formula	space group	case	theory	remark	surface energy [J/m²]
Ba2PtPd	P2_1/m	(010)-oriented surface, 4.6 Å film	SG4	-	0.53
FeRh4Si2	R-3m	(0001)-oriented surface, 6.6 Å film	HSE06 hybrid DFT	doubtful: it includes the strain energy of another functional's geometry	1.81
SrCuGa2Al	I-4m2	(100)-oriented surface, 4.2 Å film	r2SCAN+SOC	-	1.00
AuAg3In8	Pm-3m	(111)-oriented surface, 3.8 Å film	optB88-vdW	doubtful: it includes the strain energy of another functional's geometry	0.61
Ag5Cu	P4/mmm	(110)-oriented surface, 4.0 Å film	HSE06 hybrid DFT	doubtful: it includes the strain energy of another functional's geometry	0.91
CsRbPdSe2	Imm2	(010) surface, 19.0 Å film	PET-OMAD-S (machine-learned potential)	-	0.37
Sc2ZrN3	Immm	(001)-oriented surface, 9.5 Å film	HSE06 hybrid DFT	doubtful: it includes the strain energy of another functional's geometry	2.78
ordered YTe0.5Se0.5	P4mm	(110)-oriented surface, 11.6 Å film	PET-OMAD-S (machine-learned potential)	doubtful	0.32
BaAu2P4	Fddd	(100) surface, 8.2 Å film	DFT-LDA	doubtful: it includes the strain energy of another functional's geometry	1.09
Al2Cu	P2_1/m	(010)-oriented surface, 8.4 Å film	r2SCAN+D4	-	1.27
CaPtP	P6_3/mmc	(11-20)-oriented surface, 6.0 Å film	SevenNet-l3i5 (machine-learned potential)	-	0.98
HfTiSi	P-62m	(10-10) surface, 12.0 Å film	r2SCAN meta-GGA	-	2.55
GaNbO4	P2/c	(010) surface, 16.7 Å film	r2SCAN meta-GGA	-	1.25
LiMgN (lithium magnesium nitride)	F-43m	(110)-oriented surface, 8.8 Å film	sX-LDA	doubtful: it includes the strain energy of another functional's geometry	1.66
SrPd2Ge2	I4/mmm	(100) surface, 4.4 Å film	optB88-vdW	doubtful: it includes the strain energy of another functional's geometry	0.98
Na2ZnPH	P2_1/m	(100)-oriented surface, 17.9 Å film	HISS	doubtful: it includes the strain energy of another functional's geometry	0.29
NbNi4P2	P42/mnm	(001) surface, 8.8 Å film	HSE06 hybrid DFT	doubtful: it includes the strain energy of another functional's geometry	2.21
TaSn	P2_13	(001)-oriented surface, 8.1 Å film	HSE03	doubtful: it includes the strain energy of another functional's geometry	1.47
MnFe4Ni5	P4/m	(110)-oriented surface, 11.7 Å film	DFT (PBEsol)	-	2.92
Zr4CSb2As	P-3m1	(11-20) surface, 9.0 Å film	DFT (PBEsol)	-	1.53
LaRhNP	P4/nmm	(100)-oriented surface, 5.8 Å film	DFT (PBEsol)	-	1.53
B31 nickel monosilicide	-	(001)-oriented surface, 8.3 Å film	MACE-MPA-0 (machine-learned potential)	-	1.88
Pd2Te3	R-3c	(10-11)-oriented surface, 8.6 Å film	PET-MAD-S 1.6 (machine-learned potential)	-	0.50
TiGeO4	C2/m	(110)-oriented surface, 3.5 Å film	HISS	doubtful: it includes the strain energy of another functional's geometry	0.62